Calculated properties

RhNbGe (space group Pnma, #62) by r²SCAN + SOC (remark: The undoped crystal's own electrons and holes change the coefficient by 10 μV/K or more up to 10²¹ per cm³ at 300 K, up to 10²¹ at 600 K and up to 10²¹ at 900 K, and the second set's often at heavier doping and lower temperature too. Those values hang on the overlap, and on giving electrons and holes the same relaxation time. HSE06 gives these bands no gap) => intrinsic Seebeck coefficient at room temperature 17 μV/K, intrinsic Seebeck coefficient at 600 K 15 μV/K, intrinsic Seebeck coefficient at 900 K 13 μV/K
NiK₂As₂ (space group Cmcm, #63) by r²SCAN + SOC (remark: The undoped crystal's own electrons and holes change the coefficient by 10 μV/K or more up to 10¹⁸ per cm³ at 300 K, up to 10²⁰ at 600 K and up to 10²⁰ at 900 K, and the second set's often at heavier doping and lower temperature too. Those values, of which some even have their sign reversed, hang on the gap, and on giving electrons and holes the same relaxation time. r2SCAN usually makes a gap too narrow. HSE06 gives these bands a gap of 1.41 eV) => thermopower S (undoped, c direction, 300 K) 310 μV/K, thermopower S (undoped, c direction, 600 K) 248 μV/K, thermopower S (undoped, c direction, 900 K) 213 μV/K
Ag₆SiO₈Se (space group I4₁/amd, #141) by HSE06 + SOC => intrinsic Seebeck coefficient at 600 K -313 μV/K, intrinsic Seebeck coefficient at 900 K -271 μV/K
ordered Hg₀.₅Zn₀.₅Se (space group P-4m2, #115) by r²SCAN + SOC (remark: The undoped crystal's own electrons and holes change the coefficient by 10 μV/K or more up to 10¹⁸ per cm³ at 600 K and up to 10¹⁹ at 900 K, and the second set's often at heavier doping and lower temperature too. Those values, of which some even have their sign reversed, hang on the gap, and on giving electrons and holes the same relaxation time. r2SCAN usually makes a gap too narrow. HSE06 gives these bands a gap of 0.79 eV) => intrinsic Seebeck coefficient at room temperature -442 μV/K, intrinsic Seebeck coefficient at 600 K -228 μV/K, intrinsic Seebeck coefficient at 900 K -156 μV/K